First-principles data

[HISS] interstitial hydrogen close to the interface of m-ZrO2(001) with amorphous SiO2, 6.8 Å into the amorphous SiO2 from interface 2, bonded to 1 O at charge +1, bonded to 1 Si at charge -1 (remark: one site in one model; a metastable level in HSE06; its depth differs with its charge; the same calculation in HSE06 missed its lab check): transition level above valence band of monoclinic ZrO2 (+1/0) = 5.54 eV